First-principles data

According to r2SCAN+rVV10, Ba8Sb5S in I-4 has a heat of formation of -1.44 eV per atom.